Computed values

When the Ag4ZnIn2 (100) surface (space group C2/m) (slab thickness = 5.8 Å) is calculated with r²SCAN+D3(BJ)-ATM, the vacuum work function is 4.12 eV.
We ran PBEsol on ordered Sc0.4In0.4Ga0.2N (space group Immm) and found that its frequency of the lowest Γ-point optical mode (negative values denote imaginary frequencies) is -79.35 cm^-1.
When ordered ZrRh6Al0.5Ga0.5 (space group I4/mmm) is calculated with OFR2 (remark: doubtful: it includes the strain energy of another functional's geometry), the heat of formation is -0.53 eV atom⁻¹.
We ran LDA on a neutral Si vacancy (site 5 of 5) in Si5C (space group P2/m) (48-atom cell, Si-rich) (remark: doubtful: it includes the strain energy of another functional's geometry) and found that its ΔEf is 1.29 eV.
When a neutral missing Ru atom (V_Ru) in Nb2Ru (space group I4/mmm) (ruthenium-rich, 27 atoms/cell) is calculated with PET-MAD-S 1.6 (machine-learned potential), the ΔEf is 2.20 eV.
When the TiSnSb (010) surface (space group Fddd) (slab thickness = 12.1 Å) is calculated with HSE12 (remark: doubtful: it includes the strain energy of another functional's geometry), the surface formation energy is 1.05 J m⁻².
When arsenopyrite-type IrN2 is calculated with DD-r²SCANH, the calculated largest eigenvalue gap in the neighborhood of the Fermi level is 0.802 eV and the calculated HOMO-LUMO energy gap ΔEHL is 0.802 eV.
When a Sb-for-Te substitution (Sb_Te) (site 4 of 5) in HfSeTe (space group Cm) (1 in every 10 substituted) is calculated with TM, the DOS within ~0.4 eV of EF is 0.219 states/eV per atom.
When a (010) film of Ir2Pt (about 12 Å thick) is calculated with r2SCAN, the DOS within ~0.2 eV of EF is 1.036 states/eV per atom.
We ran HSE06 on a (100) surface slab of YRh2B2C (approximately 8 Å thick, with Pd on the outermost Rh sites) and found that its calculated energy band gap is 0.00 eV.
We ran HSE06 on LaIn3Bi2 (space group C2/c) and found that its DOS within ~0.4 eV of EF is 0.454 states/eV per atom.
We ran r²SCAN+rVV10 on an ultrathin sheet of ordered In0.25Ga0.75Se (remark: doubtful) and found that its E_vac − E_CBM is 3.89 eV.
We ran GAM on the Y2Zr2N3 (001) surface (space group C2/m) (slab thickness = 5.5 Å) and found that its DOS within ~0.2 eV of EF is 0.966 states/eV per atom.
We ran SevenNet-0 (machine-learned potential) on a Cu-for-Pt substitution (Cu_Pt) in Nb6PtAg (space group Pm-3) (1 in every 4 substituted) and found that its substitution energy E_sub is 2.15 eV.
We ran PBEsol on YPd3Au4 (space group Immm) and found that its frequency of the lowest Γ-point optical mode (negative values denote imaginary frequencies) is 65.36 cm^-1.
We ran HSE06 on rutile VO2 and found that its DOS within ~0.4 eV of EF is 0.029 states/eV per atom, its spin polarisation of the electronic states near the Fermi level is 99.91 % and its maximum site-projected spin moment is 0.891 μ_B.